Within CHGNet 0.3.0 (machine-learned potential), BaSrTi2O6 (BST50) in Fm-3m, #225 (remark: doubtful: the cell and its end members may not have kept one structure) is found to have a mixing enthalpy with respect to I4/mcm SrTiO3 and I4/mcm BaTiO3 of 2.334 meV per atom.